Calculated properties

HSE06 gives Ti5W4 in P-3m1, #164 an E_f of 0.10 eV/atom.